## PdNiZnIn in F-43m, (110) surface, 6.5 Å film
vdW-DF-cx results
density of states within about 0.2 eV of the Fermi energy: 0.514 states/eV per atom

## ordered SrS<sub>0.25</sub>Se<sub>0.75</sub> in #13, Sb<sub>Se</sub> defect (site 3 of 3), 1 out of 12
r²SCAN results
a: 7.608 Å
lattice parameter b: 8.884 Å
cell length c: 7.685 Å
⟨d<sub>NN</sub>⟩ (dopant site, 6-fold coordination): 3.227 Å
relative change in volume per atom: 1.757 %

## Rh2CoCu2Al5 in Amm2, (010) surface, 8.3 Å film
r²SCAN results
remark: doubtful
E<sub>surf</sub>: 1.61 J m-2

## W3Si4 in I4/mmm
HSE results
theoretical band gap: 0.00 eV

## Rh<sub>3</sub>Al<sub>2</sub>Pt<sub>22</sub> in #1, closely spaced impurity pair
GGA-PBEsol results
density of states within about 0.4 eV of the Fermi energy: 1.179 states/eV per atom

## ZnIn<sub>2</sub>Se<sub>4</sub> (zinc indium selenide) in #111
B1WC results
theoretical band gap: 1.78 eV
experiment: ZnIn2Se4 (phase not stated): band gap = 1.82 eV (one of three discrepant reported values)

## Sc<sub>2</sub>Co<sub>3</sub>Ga in #166, O<sub>i</sub><sup>×</sup> defect, relative to the pure elements, supercell of 24 atoms
HSE results
remark: doubtful: it includes the strain energy of another functional's geometry
defect formation energy: -10.56 eV

## InFeB2O6 in R-3, Hg substituting for In, 1 in 7
TM results
remark: not the ground state; doubtful: it includes the strain energy of another functional's geometry
energy of substitution: 2.98 eV

## MgRh2 in P63/mmc, (10-10) surface, 4.4 Å film
rev-vdW-DF2 results
theoretical band gap: 0.00 eV

## Mg<sub>2</sub>ScTaO<sub>6</sub> in #146, Ti<sub>Sc</sub> defect, 1 out of 4
PET-OMat-S+D3(BJ) (machine-learned potential) results
energy of substitution: 1.33 eV

## chalcopyrite cadmium germanium arsenide, Mg<sub>Ge</sub> defect, 10% Mg-doped
GGA-PBEsol results
theoretical energy separation between the highest filled and lowest empty states: 0.000 eV

## Pd<sub>8</sub>CdAu<sub>7</sub>Bi<sub>2</sub> in #8
HISS results
theoretical band gap: 0.00 eV

## CaSb2F12 in C2, sheet, 1 layer
rVV10 results
cleaving energy: 0.21 J m-2

## Mo2Rh2Pt5 in C2/m, (100) surface, 4.1 Å film
r²SCAN results
density of states within about 0.2 eV of the Fermi energy: 1.248 states/eV per atom

## Co2AgS4 in I41/amd, P substituting for S, 1 in 16
GGA-PBEsol results
a: 6.786 Å
cell length c: 9.585 Å
⟨d<sub>NN</sub>⟩ (dopant site, 4-fold coordination): 2.257 Å
relative change in volume per atom: -0.026 %

## In<sub>2</sub>Ga<sub>6</sub>P<sub>7</sub>As in #8, V<sub>P</sub><sup>×</sup> defect (site 5 of 5), relative to the pure elements, supercell of 32 atoms
HSE results
remark: doubtful: it includes the strain energy of another functional's geometry
defect formation energy: 3.13 eV

## Cs<sub>2</sub>CaMnF<sub>6</sub> in #225, Ca<sub>Cs</sub><sup>×</sup> defect, 30 atoms/cell
r²SCAN results
average outward movement of the atoms coordinating the defect site: -0.060 Å
largest host-atom relaxation distance: 1.113 Å

## TiNbNi in #46, V<sub>Ni</sub><sup>×</sup> defect, relative to the pure elements, supercell of 24 atoms
r²SCAN results
defect formation energy: 2.26 eV

## InSb<sub>2</sub>O<sub>4</sub>Cl in #123
rMS-RPBEl results
strong-absorption onset (α = 10 μm⁻¹): 3.395 eV
spectral reflectance at 589 nm: 19.71 %
refractive index n (λ = 589 nm): 2.593
imaginary refractive index (589 nm): 0.087
refractive index n (λ = 193 nm): 1.924
imaginary refractive index (193 nm): 1.805

## BeCu<sub>2</sub>Br<sub>4</sub>(100) slab in #121, slab thickness = 14.0 Å
r2SCAN+SOC results
ionization potential: 5.78 eV

## RhNi<sub>3</sub>Al<sub>4</sub>(110) slab in #123, slab thickness = 4.1 Å
GGA-PBEsol results
E<sub>surf</sub>: 1.93 J m-2

## La<sub>8</sub>Ge<sub>5</sub>As in #82, V<sub>La</sub><sup>×</sup> defect (site 2 of 2), relative to the pure elements, supercell of 28 atoms
r2SCAN+SOC results
remark: doubtful: it includes the strain energy of another functional's geometry
defect formation energy: 2.76 eV

## CdHg3ZnSe5 in Imm2, As substituting for Se (site 4 of 5), 1 in 15
r²SCAN results
theoretical energy separation between the highest filled and lowest empty states: 0.000 eV

## Cs<sub>2</sub>SrSn<sub>2</sub>S<sub>4</sub> in #12
HLE16 results
theoretical band gap: 1.67 eV